First-principles data

Task: estimate the mBJ result for LiSr2AuO4 (P4/mmm, no. 123) (biaxial ε∥ = -2%, (001) plane).
Answer: directionally averaged hole effective mass (harmonic mean) 1.500 m0

Q: What does HSE06 give for Cr6WSi (Pm-3, no. 200)?
A: The bulk modulus B0 is 281 GPa.

Q: What does GW (G0W0 from r2SCAN) give for CdZn3Se3Te (R3m)?
A: The calculated band-gap energy is 1.80 eV.

Task: estimate the AM05 result for Hf4BP3 (Pm-3m, no. 221).
Answer: average DOS within approximately ±0.2 eV of the Fermi level 0.331 states/eV per atom, GH 97.84 GPa, Young's modulus E in the Hill approximation 245.7 GPa, elastic stiffness c11 416.2 GPa, elastic stiffness c12 43.44 GPa and elastic stiffness c44 61.63 GPa

Task: estimate the r2SCAN result for CoAgCu5 (R3m, no. 160).
Answer: V/N 12.3 Å³/atom

Task: estimate the MS-B86bl result for Nb2ZrTaW4Si4 (Amm2, no. 38).
Answer: ΔEf -0.34 eV per atom

Q: What does PBEsol+DMFT give for NbSn3S3Se5 (Pm, no. 6)?
A: The calculated band-gap energy is 0.00 eV.

Task: estimate the r2SCAN+D4 result for C5H8NO3PS (P2_1/c, no. 14) (pressurized to 1.5 GPa) (remark: doubtful).
Answer: directionally averaged hole effective mass (harmonic mean) 4.068 m0

Q: What does PBEsol give for Nb4Cu3Rh (Pmmm, no. 47)?
A: The average DOS within approximately ±0.2 eV of the Fermi level is 0.764 states/eV per atom, the GH is 62.03 GPa, the Young's modulus E in the Hill approximation is 168.3 GPa, the Poisson's ratio from the Hill-averaged bulk and shear moduli is 0.357, the polycrystalline longitudinal sound velocity is 5.437 km s⁻¹ and the speed of sound (shear waves, polycrystal) is 2.567 km s⁻¹.

Task: estimate the GFN1-xTB (tight binding) result for AlB4N5 (I-4m2, no. 119) (biaxial ε∥ = -0.5%, (100) plane).
Answer: E_strain 0.801 meV atom⁻¹ and average in-plane stress (tensile positive) -3.752 GPa

Task: estimate the HSE06+D3 result for CS14 (R-3m, no. 166) (pressurized to 2 GPa).
Answer: lattice parameter a 10.44 angstrom, c 11.10 angstrom, mass density 2.190 g/cm^3, mean nearest-neighbour distance 1.933 angstrom, minimum distance from S to its nearest neighbors 1.541 angstrom and d_max from S to its first coordination shell 2.031 angstrom
Experiment gives CS14 (rhombohedral, R-3m) at ambient pressure a = 10.668, c = 11.551 Å (single crystal, X-ray diffraction).

Task: estimate the r2SCAN+SOC result for HfMn2As2 (I4/mmm, no. 139) (in the HfMn2P2 lattice).
Answer: average DOS within approximately ±0.2 eV of the Fermi level 0.643 states/eV per atom

Q: What does SevenNet-l3i5 (machine-learned potential) give for NaLaSi2O6 (P4/mmm)?
A: The GH is 92.07 GPa, the Young's modulus E in the Hill approximation is 234.4 GPa, the elastic stiffness c11 is 226.1 GPa, the elastic stiffness c12 is 141.2 GPa, the elastic stiffness c13 is 147.3 GPa and the elastic stiffness c33 is 223.4 GPa.

Q: What does HSE06 give for Cd3ZnS2Te2 (Pmm2)?
A: The calculated band-gap energy is 1.51 eV.

Q: What does PBEsol+SOC give for Ti4VN4 (I4/m, no. 87)?
A: The average DOS within approximately ±0.2 eV of the Fermi level is 0.477 states/eV per atom.

Q: What does PBEsol give for Ta2MoMn (Fm-3m, no. 225)?
A: The ΔEf is -0.19 eV per atom.

Task: estimate the SevenNet-l3i5+D3(BJ) (machine-learned potential) result for HfSn4S8Se2 (C2/m, no. 12) (biaxial ε∥ = +3%, (001) plane).
Answer: E_strain 7.749 meV atom⁻¹ and average in-plane stress (tensile positive) 1.645 GPa

Q: What does r2SCAN give for ScPtSi (I41md) (on the lattice of GdPtSi)?
A: The average DOS within approximately ±0.2 eV of the Fermi level is 0.648 states/eV per atom.

Q: What does MACE-MPA-0 (machine-learned potential) give for CaCdPH (P6_3mc, no. 186)?
A: The ΔEf is -0.60 eV per atom.

Q: What does r2SCAN give for LaScAl2O6 (Imm2, no. 44) (biaxial ε∥ = +0.8%, (001) plane)?
A: The directionally averaged hole effective mass (harmonic mean) is 1.174 m0, the E_strain is 1.420 meV atom⁻¹ and the average in-plane stress (tensile positive) is 3.075 GPa.

Q: What does rev-vdW-DF2 give for HfZrMoS6 (P-31c)?
A: The ΔEf is -1.32 eV per atom.

Task: estimate the HISS result for TlSe-type In0.5Ga0.5Se (I4/mcm, no. 140) (+1.6% axial strain in the [110] direction).
Answer: V/N 26.2 Å³/atom

Q: What does MN15-L give for CIN (R3m) (at 2 GPa)?
A: The directionally averaged hole effective mass (harmonic mean) is 2.113 m0.

Task: estimate the r2SCAN result for Ti2Mn2Ni2GaAl (P-4m2).
Answer: V/N 12.4 Å³/atom

Task: estimate the SevenNet-0 (machine-learned potential) result for Co4Zn3Sn (I4/mmm, no. 139).
Answer: lowest ω_opt(Γ) (< 0 if imaginary) 70.80 cm^-1

Q: What does MACE-MPA-0 (machine-learned potential) give for NaGaCl3Br (P1, no. 1)?
A: The V/N is 34.0 Å³/atom.

Q: What does PBEsol give for Fr2Sb3 (Fmmm)?
A: The V/N is 48.7 Å³/atom.

Q: What does HSE12s give for LuPt2Al (Fm-3m, no. 225) (in the ScPt2Al lattice)?
A: The calculated band-gap energy is 0.00 eV.

Task: estimate the r2SCAN result for Cu2NiSn (P4/mmm, no. 123).
Answer: mass density 9.403 g/cm^3, mean nearest-neighbour distance 2.618 angstrom, lattice parameter a 3.702 angstrom, c 3.924 angstrom and mean bond length between the Cu site and its 12 nearest neighbours 2.671 angstrom

Task: estimate the PBEsol result for Sr3Zn2Sn2 (Immm, no. 71).
Answer: ΔEf -0.52 eV per atom

Task: estimate the RPA@r2SCAN result for CuNCO (P21/m).
Answer: ΔEf -0.30 eV per atom

Q: What does r2SCAN+rVV10 give for Li2PbSnS2Se2 (P-42_1m, no. 113) (remark: doubtful: it includes the strain energy of another functional's geometry)?
A: The ΔEf is -0.94 eV per atom.